* lanthanum oxyhydride (P4/nmm), p-type carriers: r2SCAN+SOC thermoelectric power (TEP) at 600 K with doping of 1e+21 per cubic centimetre 77 μV/K
* La3Au3Bi4 (I-43d), point defect Bi_i: DFT-HSE06 (3+/2+) thermodynamic transition level above the valence band edge 0.25 eV, (3+/2+) thermodynamic transition level below the conduction band edge 0.52 eV, (2+/+) thermodynamic transition level above the valence band edge 0.38 eV, (2+/+) thermodynamic transition level below the conduction band edge 0.39 eV
* In3CrF6 (R-3): r2SCAN+U rms atomic displacement of indium per Cartesian direction at 298 K 0.186 Å, rms atomic displacement of chromium per Cartesian direction at 298 K 0.124 Å, rms atomic displacement of fluorine per Cartesian direction at 298 K 0.167 Å
* FeGa2(PO4)3 (C2), 300 K: r2SCAN+U lattice contribution to the thermal conductivity 3.5 W/m-K, isotope-pure lattice thermal conductivity (LTC) 3.5 W/m-K, phonon thermal conductivity κ_ph in grains of size 100 nm 2.5 W/m-K, lattice thermal diffusivity α_L 1.7 mm²/s, heat-capacity-weighted anharmonic linewidth (% of frequency) 2.0
* Sr2In2O5 (100)/zinc silicon arsenide (101) interface: r2SCAN+rVV10 work of interfacial separation 1.16 J/m^2, dipole potential step across the interface -1.50 eV
* samarium oxysulfide (P-3m1): DFT-r2SCAN energy above hull (E_hull) 0.0 meV per atom
* BaMgO2 (Cmcm), point defect La_Ba, at the defect's most favorable μ limit: r2SCAN with HSE06 band edges (remark: further charges may be stable) defect formation enthalpy with the Fermi energy at midgap -0.74 eV
* Ir3Ge7-type molybdenum antimonide: AM05 E_f -0.06 eV atom⁻¹
* V6Ru5Pt (Immm): DFT-r2SCAN abs(m_spin) on Pt (SOC) 0.22 μ_B, total spin magnetization with SOC 6.56 μB per formula unit
* Y3PtAg2In3 (P-62m): DFT-r2SCAN zz component of the Pt electric-field-gradient tensor in its principal axis system 11.5 ×10²¹ V/m², EFG asymmetry parameter η at the Pt site 0.00
* Te2Se (P63mc), point defect V_Se: DD-RSH-CAM (remark: further charges may be stable) (2+/0) thermodynamic transition level above the valence band edge 0.59 eV, (2+/0) thermodynamic transition level below the conduction band edge 0.11 eV
* Ba5RhAu2 (C2/c), 197Au Mössbauer spectrum: DFT-r2SCAN Mössbauer quadrupole splitting of gold -1.13 mm/s, zz component of the Au electric-field-gradient tensor in its principal axis system -9.53 ×10²¹ V/m², EFG asymmetry parameter η at the Au site 0.85